Computed values

Hf1 S2 Se2 Sn1 [P2/m] | r2SCAN+D3(BJ) | density of states within about 0.4 eV of the Fermi energy: 0.168 states/eV per atom
Cu8 La3 Zn1 [P3m1], neutral Cu-site vacancy (next to 6 Cu, 5 La and 1 Zn), 36 atoms/cell | DFT-r2SCAN | density of states within about 0.4 eV of the Fermi energy: 0.543 states/eV per atom
Ir1 Pt3 Si4 [Pm] | DFT-HSE06 | density of states within about 0.4 eV of the Fermi energy: 0.174 states/eV per atom
Co2 Fe3 Ni7 [C2] | HSEsol | density of states within about 0.4 eV of the Fermi energy: 0.203 states/eV per atom | degree of spin polarisation around EF: 6.75 % | largest atomic spin magnetic moment: 3.366 μ_B